## YLa₂Mg (C2/m, #12), neutral v_{La} (13-fold site), 32-atom supercell, elemental reference states
r2SCAN meta-GGA results
formation enthalpy: 1.89 eV

## IrCaNaH₆ (F4̄3m, #216), neutral v_{Na}, 72-atom supercell, elemental reference states
TM results
remark: doubtful: it includes the strain energy of another functional's geometry
formation enthalpy: 4.35 eV

## ordered Mg₀.₅Zn₀.₅O (P6₃mc, #186), neutral v_{O} (next to 1 Mg and 3 Zn), 32-atom supercell, elemental reference states
DFT-LDA results
remark: doubtful: it includes the strain energy of another functional's geometry
formation enthalpy: 5.07 eV

## VAgK₂S₄ (C2/c, #15), neutral Sᵢ, 32-atom supercell, elemental reference states
HSE06 hybrid DFT results
formation enthalpy: 0.92 eV

## PtSiSb (Pbca, #61), neutral v_{Si}, 24-atom supercell, elemental reference states
PET-MAD-S 1.6 (machine-learned potential) results
formation enthalpy: 1.80 eV

## AlSr₂GeAs (P1̄, #2), neutral Ge_{Al}, 30-atom supercell, elemental reference states
HSE06 hybrid DFT results
remark: doubtful: it includes the strain energy of another functional's geometry
formation enthalpy: 0.73 eV

## AgPt₆Zr (P4/mmm, #123), neutral v_{Pt} (next to 4 Ag and 8 Pt), 32-atom supercell, elemental reference states
PET-MAD-S 1.6 (machine-learned potential) results
formation enthalpy: 1.36 eV

## Zr₂S₃ (R3̄, #148), neutral Hᵢ, in the zirconium-rich limit, using a cell of 40 atoms
DFT (PBEsol) results
formation enthalpy: 0.42 eV